We ran DFT (PBEsol) on KSrI3 [Cmcm] (at 4 GPa) and found that its mean atomic volume is 35.6 Å^3/atom.